Calculated properties

revPBE run on HfGeO₄ [P-4m2, no. 115] (remark: doubtful) finished: hole mass (harmonic mean over directions) = 1.594 m_e
PET-OMat-S (machine-learned potential) run on vanadium manganese boride (VMnB₂) [Amm2, no. 38] finished: volume = 9 Å³/atom
LDA run on cubic ZrN (remark: without LO-TO splitting) finished: highest zone-center phonon = 515 cm-1
PBE run on MgSnSi₂O₇ [C2, no. 5] finished: bulk modulus = 148 GPa